Computed values

## GeSn5C2 (Pmm2)
PET-MAD-S 1.6 (machine-learned potential) results
wavenumber of the lowest-lying optical phonon at the Brillouin zone centre (negative if imaginary): 32.55 cm^-1

## Mg2Sn2SSe3 (Pmm2)
r2SCAN results
wavenumber of the lowest-lying optical phonon at the Brillouin zone centre (negative if imaginary): -99.92 cm^-1

## C15b MgCu4Sn, ε_biax = -1% in the (001) plane
r2SCAN results
wavenumber of the lowest-lying optical phonon at the Brillouin zone centre (negative if imaginary): 78.35 cm^-1

## In2AlBAs4 (Amm2), at a pressure of 4 GPa
r2SCAN results
wavenumber of the lowest-lying optical phonon at the Brillouin zone centre (negative if imaginary): 42.92 cm^-1

## Rb2PdF5 (P4/mmm), at a pressure of 2.5 GPa
r2SCAN results
wavenumber of the lowest-lying optical phonon at the Brillouin zone centre (negative if imaginary): 69.14 cm^-1

## KAlGeO4 (I-4)
SevenNet-0+D3(BJ) (machine-learned potential) results
wavenumber of the lowest-lying optical phonon at the Brillouin zone centre (negative if imaginary): 101.9 cm^-1

## Pt6GaSb (Fm-3m)
HSE06 results
wavenumber of the lowest-lying optical phonon at the Brillouin zone centre (negative if imaginary): -53.07 cm^-1

## B20 RuGe, ε_[111] = -1%, uniaxial
BEEF-vdW results
wavenumber of the lowest-lying optical phonon at the Brillouin zone centre (negative if imaginary): 115.9 cm^-1

## SrRhGa (P4/nmm)
MACE-MPA-0 (machine-learned potential) results
wavenumber of the lowest-lying optical phonon at the Brillouin zone centre (negative if imaginary): 85.24 cm^-1

## BaNiSi2 (R3m)
SevenNet-0 (machine-learned potential) results
wavenumber of the lowest-lying optical phonon at the Brillouin zone centre (negative if imaginary): 74.05 cm^-1

## Sn3PtS6Se2 (P3m1), +2.4% uniaxial strain along [11-20], other dimensions held
PET-OMat-S+D3(BJ) (machine-learned potential) results
wavenumber of the lowest-lying optical phonon at the Brillouin zone centre (negative if imaginary): 12.07 cm^-1

## BaSeI (Immm)
PBEsol+D3(BJ) results
wavenumber of the lowest-lying optical phonon at the Brillouin zone centre (negative if imaginary): 37.64 cm^-1

## MgZn2HgTe4 (Pm)
PET-OMat-S (machine-learned potential) results
wavenumber of the lowest-lying optical phonon at the Brillouin zone centre (negative if imaginary): 22.22 cm^-1

## Ba2AuP (R-3m)
PBEsol results
wavenumber of the lowest-lying optical phonon at the Brillouin zone centre (negative if imaginary): 57.20 cm^-1

## BaBi2S4 (R-3m)
r2SCAN+rVV10 results
wavenumber of the lowest-lying optical phonon at the Brillouin zone centre (negative if imaginary): 26.84 cm^-1

## CdO (I4/m)
r2SCAN results
wavenumber of the lowest-lying optical phonon at the Brillouin zone centre (negative if imaginary): 34.14 cm^-1
mean κ_lat (T = 300 K): 3.649 W m⁻¹ K⁻¹
κ_lat ⊥ c at 300 K: 3.386 W m⁻¹ K⁻¹
κ_L along the c axis at 300 K: 4.176 W m⁻¹ K⁻¹
isotopically pure lattice thermal conductivity κ_pure at 300 K, averaged over x, y and z: 3.694 W m⁻¹ K⁻¹

## GaAl3N2As2 (P3m1)
PET-OMAD-S (machine-learned potential) results
wavenumber of the lowest-lying optical phonon at the Brillouin zone centre (negative if imaginary): 44.20 cm^-1

## LaThN2I (P2_1/m)
HSE06 results
wavenumber of the lowest-lying optical phonon at the Brillouin zone centre (negative if imaginary): 33.07 cm^-1

## RhPb2 (I4/mcm), fixed RhSn2 cell
HSE06 results
wavenumber of the lowest-lying optical phonon at the Brillouin zone centre (negative if imaginary): 85.17 cm^-1

## MgTiRhTl (F-43m)
LDA results
wavenumber of the lowest-lying optical phonon at the Brillouin zone centre (negative if imaginary): 150.2 cm^-1
double refraction (n_e − n_o): 0.000

## BeMgCd2Te4 (P-42m), ε_biax = -0.8% in the (001) plane
PBEsol results
wavenumber of the lowest-lying optical phonon at the Brillouin zone centre (negative if imaginary): 35.08 cm^-1
average ε_∞: 7.681
n_∞ (orientational average): 2.771
double refraction (n_e − n_o): 0.034

## Rb2AuCuSe2 (C2/m)
SevenNet-0 (machine-learned potential) results
wavenumber of the lowest-lying optical phonon at the Brillouin zone centre (negative if imaginary): 29.66 cm^-1

## CoNiAl2 (P4/mmm)
PET-OMat-S (machine-learned potential) results
wavenumber of the lowest-lying optical phonon at the Brillouin zone centre (negative if imaginary): 179.2 cm^-1

## Cd2Zn2S3Se (Cmm2), ε_[010] = +2.4%, uniaxial
r2SCAN results
wavenumber of the lowest-lying optical phonon at the Brillouin zone centre (negative if imaginary): 53.69 cm^-1
average ε_∞: 5.759
n_∞ (orientational average): 2.400

## Sc2TeS (P6_3/mmc)
HSE06 results
wavenumber of the lowest-lying optical phonon at the Brillouin zone centre (negative if imaginary): 83.13 cm^-1

## MgAl2Se4 (I-42m)
PET-OMat-S (machine-learned potential) results
wavenumber of the lowest-lying optical phonon at the Brillouin zone centre (negative if imaginary): 88.81 cm^-1
mean κ_lat (T = 300 K): 10.04 W m⁻¹ K⁻¹
κ_lat ⊥ c at 300 K: 11.95 W m⁻¹ K⁻¹
κ_L along the c axis at 300 K: 6.212 W m⁻¹ K⁻¹
isotopically pure lattice thermal conductivity κ_pure at 300 K, averaged over x, y and z: 10.52 W m⁻¹ K⁻¹

## BaSrMo2O8 (Pm), -1.6% biaxial strain in the (100) plane
PBEsol results
wavenumber of the lowest-lying optical phonon at the Brillouin zone centre (negative if imaginary): 42.65 cm^-1

## Ti2VIr2CuGa2 (P-4m2)
MACE-MPA-0 (machine-learned potential) results
wavenumber of the lowest-lying optical phonon at the Brillouin zone centre (negative if imaginary): 71.09 cm^-1

## AlGa3Se6 (P1), fixed AlGa3S6 cell
HSE06 results
wavenumber of the lowest-lying optical phonon at the Brillouin zone centre (negative if imaginary): 52.32 cm^-1

## Y2CBr2 (R-3m), +2.4% shear strain between [11-20] and [0001]
HSE06+D3 results
wavenumber of the lowest-lying optical phonon at the Brillouin zone centre (negative if imaginary): 77.48 cm^-1

## ScZrRh2 (P4/mmm)
HSE06 results
wavenumber of the lowest-lying optical phonon at the Brillouin zone centre (negative if imaginary): 94.66 cm^-1

## Zn3PtSn8 (Pm-3m)
r2SCAN results
wavenumber of the lowest-lying optical phonon at the Brillouin zone centre (negative if imaginary): 55.34 cm^-1